{"formula": "Cu2Sb-type manganese aluminum germanide", "sg": "P4/nmm", "case": "point defect Si_Mn, 1 in 8", "xc": "r2SCAN+rVV10", "remark": "doubtful: it includes the strain energy of another functional's geometry", "substitutional energy [eV]": 1.76}
{"formula": "CaAl2O4 (calcium monoaluminate)", "sg": "P21/m", "case": "point defect Zr_Ca, 1 in 4", "xc": "HSE06", "theoretical largest gap near EF [eV]": 4.380, "theoretical energy gap between occupied and unoccupied states [eV]": 1.595, "net μ_spin per cell [μB]": 2, "largest local magnetic moment (spin contribution) [μB]": 1.208}
{"formula": "B2 K1 O6 Sb1", "sg": "R-3", "xc": "HISS", "theoretical largest gap near EF [eV]": 6.864, "theoretical energy gap between occupied and unoccupied states [eV]": 6.864}
{"formula": "Ag3 Al4 Ca2 Mg1", "sg": "P-4m2", "xc": "r²SCAN", "N(E) within ~0.4 eV of EF [states/eV per atom]": 0.475}
{"formula": "C1 Si5 Sn2", "sg": "Cm", "xc": "PBEsol", "heat of formation [eV atom⁻¹]": 0.21}
{"formula": "CoSn2", "sg": "I4/mcm", "case": "Fe substituting for Co, 1 in 8", "xc": "LDA", "remark": "doubtful: it includes the strain energy of another functional's geometry", "substitutional energy [eV]": 0.30}
{"formula": "Co2 La1 Ru1(11-20) surface", "sg": "R3m", "case": "4.1 Å film", "xc": "AM05", "total magnetic moment per atom [μB/atom]": 0.91}
{"formula": "Ca1 Ga11 Pd1", "sg": "P-1", "case": "point defect V_Ga^{0} (12-fold site), 26-atom cell, from the pure elements", "xc": "r2SCAN+SOC", "remark": "doubtful: it includes the strain energy of another functional's geometry", "formation energy E_f [eV]": -0.19}
{"formula": "double perovskite tricalcium tellurate", "case": "point defect As_O (site 2 of 3), 1 in 24", "xc": "DD-r2SCANH", "theoretical energy gap between occupied and unoccupied states [eV]": 2.951, "net μ_spin per cell [μB]": 1, "largest local magnetic moment (spin contribution) [μB]": 0.443}
{"formula": "fluorite-type neptunium dihydride", "xc": "LDA", "remark": "not the ground state", "N(E) within ~0.4 eV of EF [states/eV per atom]": 1.681, "spin polarisation near the Fermi level [%]": 78.87, "largest local magnetic moment (spin contribution) [μB]": 2.823}
{"formula": "Fe5 Ni3 Pd1 Pt1(010) surface", "sg": "Amm2", "case": "3.6 Å film", "xc": "PBEsol+DMFT", "maximum PM-phase persistent d-shell moment [μB]": 2.805, "largest unscreened (instantaneous) d-shell local moment [μB]": 2.931}
{"formula": "ScTaCo2Bi2", "sg": "Pmn21", "case": "(100) surface, 6.4 Å film", "xc": "HISS+SOC", "CBM depth below vacuum [eV]": 3.72}
{"formula": "Al4 Co1 Ru3(100) surface", "sg": "I4/mmm", "case": "6.2 Å film", "xc": "r2SCAN+rVV10", "theoretical band gap Eg [eV]": 0.00}
{"formula": "C2 N6 Nb3 Ti5", "sg": "Pm", "case": "point defect Sb_Nb (next to 1 C and 5 N), 1 in 6", "xc": "HSE06", "remark": "doubtful: it includes the strain energy of another functional's geometry", "substitutional energy [eV]": 6.88}
{"formula": "Ag2CuAl", "sg": "P4mm", "xc": "optPBE-vdW", "N(E) within ~0.4 eV of EF [states/eV per atom]": 0.254}
{"formula": "F7 Sr1 Ta1(010) surface", "sg": "P21/m", "case": "3.6 Å film", "xc": "HSE06", "surface formation energy [J/m²]": 0.30}